DFT results

[r2SCAN+U] cubic In₃VO₆ [Ia3̄, No. 206]: frequency of the lowest-lying optical mode = 97 cm^-1
[Boltzmann equation in r2SCAN+rVV10] HfGeO3 [R-3]: ratio of coherence conductivity κ_c to total lattice thermal conductivity κ_L at 300 K (BTE with the r2SCAN functional) = 2.76 %, mean relative phonon linewidth at 300 K (BTE, r2SCAN) = 2.82 %, lattice thermal conductivity (κ_xx + κ_yy + κ_zz)/3 at 300 K (r2SCAN, BTE) = 8.70 W/(m K)
[PET-MAD corrected by r2SCAN, by classical dynamics at 300 K] orthorhombic CaRu₂C₂ [Fddd, No. 70], temperature: 1600: coefficient of linear thermal expansion (CLTE) at 300 K from MD simulations using a DFT-corrected machine-learning potential = 7.56 ppm/°C
[DFT-r2SCAN] orthorhombic CaUPt₂Ge₂ [Imm2, No. 44] (remark: only rough, in a semimetal): plasma frequency anisotropy ω_p,mid/ω_p,max along the principal axes = 0.75
[QSGW with the vertex] scheelite-type CaZnF₄: bandgap E_g (QSGW + vertex) = 11.47 eV, lowest direct QP bandgap (QSGW incl. vertex correction) = 11.47 eV
[a device simulation on DFT inputs] calcium metagermanate wollastonite, wavelength: 193, thickness: 2000, diameter: 50, bias: 3, gap: HSE06, bands: semilocal, electron mobility: 32 (remark: with an input set by hand): electron drift mobility in the photodiode = 32.0 cm²/Vs
[DFT-r2SCAN] Y2Zr2N3 [C2/m], (31-1) surface: vacuum work function = 2.94 eV
[DFT-r2SCAN] (0 1 1)-oriented orthorhombic platinum silicide surface: vacuum work function = 4.97 eV [experimental value: PtSi (Pnma): work function 5.4 eV (approximate mid-value of reported values)]
[DFT-r2SCAN] hexagonal ZrNiGa [P6̄2m, No. 189]: plasma frequency anisotropy ω_p,mid/ω_p,max along the principal axes = 0.19, total solar absorptance of a smooth, flat surface = 45 %, daylight transmittance at a film thickness of 10 nm = 16 %, localized surface plasmon resonance quality factor −ε_1/ε_2 at 633 nm = 0.00, reflectance (633 nm) = 57 %, ΔR between polarizations at 633 nm = 9 points
[r2SCAN+rVV10] orthorhombic Nd₄ZnTe₃ [Cmmm, No. 65]: B_0 = 60 GPa
[DFT-HSE06] matlockite-type calcium hydride bromide: calculated band gap = 5.19 eV
[Boltzmann equation in the hybrid HSE06] CaCu(SeO3)2 [C2/c], temperature: 300: average phonon linewidth-to-frequency ratio at 300 K from the Boltzmann transport equation with HSE06 = 2.91 %, relative coherence contribution to the lattice thermal conductivity at 300 K (BTE, HSE06) = 13.59 %
[DFT-HSE06] LiInSi₂O₆ pyroxene: optical permittivity ε_opt = 2.81, frequency of the softest optical mode at the Brillouin-zone center = 105 cm^-1, wavenumber of the highest vibrational mode at the Brillouin zone center with TO–LO splitting = 1165 cm^-1
[r2SCAN+rVV10] chalcopyrite lithium indium telluride: formation enthalpy = -0.75 eV atom⁻¹
[r2SCAN+rVV10] orthorhombic SrSbO₂Cl [Cmcm, No. 63]: density ρ = 4.99 g/cm^3, decomposition energy (negative if stable) = -63 meV atom⁻¹, E_coh per atom = 4.74 eV atom⁻¹
[DFT-r2SCAN] tetragonal Pd₇SbAs₂ [I4/mmm, No. 139]: density ρ = 10.19 g/cm^3, decomposition energy (negative if stable) = 20 meV atom⁻¹, E_coh per atom = 4.08 eV atom⁻¹, density of states at the Fermi energy = 0.51 per eV per atom